Computed values

formula, space group, system, functional, mean transverse strain [%]
Hg3In2S6, P3m1, under uniaxial strain of +2% in the [11-20] direction, rev-vdW-DF2, -0.885
PtCo3SnS2, R-3m, under uniaxial strain of -1.6% in the [0001] direction, DFT-PBEsol, 0.551
Ge2BiSbS5, R3m, under uniaxial strain of +0.8% in the [0001] direction, rev-vdW-DF2, -0.155
MgZnO2, R-3m, under uniaxial strain of -2% in the [0001] direction, DFT-PBEsol, 0.495